bixbyite In$_{2}$O$_{3}$ [Ia$\bar{3}$], In-site Ca (Ca$_{In}$), charge +1, spin 1, on the In site with 6 O at a mean 2.18 Å, about Ci symmetry, nucleus: Ca with 6 O at 2.28 to 2.37 Å, part of the defect, 2.37 Å from the atom with the most spin by r2SCAN on HSE06 geometries (remark: a lower, rearranged state exists; the isotropic part lacks core polarization) -> isotropic ⁴³Ca hyperfine coupling a 2.43 MHz, axial ⁴³Ca hyperfine coupling b (A∥ = a + 2b) -0.14 MHz